| Formula | Symmetry | System | Functional | Mean electron effective mass [m_e] | measured |
|---|---|---|---|---|---|
| ZrSnPt2S8 | C2/m | on the lattice of TiSnPt2S8 | DFT-PBEsol | 0.34 | - |
| GeTiO3 | P4mm | - | HSEsol | 0.40 | - |
| Kr | Fm-3m, cubic | under 3 GPa | revTPSS | 0.40 | Kr (solid, Fm-3m) at ambient pressure: electron mass 0.5 m_e (from Wannier series of methyl iodide impurity, impurity absorption spectra) |
| ScGeTaO6 | P42nm, tetragonal | - | DFT-PBEsol | 1.03 | - |